{"formula": "amorphous InGaZnO4 with a low mass density of 5.24 g cm⁻³", "case": "Zn atom (bonded to 3 O; 2.89 Å from the defect) at interstitial H (charge +1; as a hydroxyl; nearest metals Zn at 2.6 Å, In at 2.6 Å, In at 2.7 Å, Zn at 2.9 Å and Zn at 3.1 Å)", "xc": "r2SCAN meta-GGA", "remark": "such values missed their lab check; a learned potential made the glass", "⁶⁷Zn C_Q [MHz]": 50.4, "electric-field-gradient (EFG) asymmetry η": 0.34}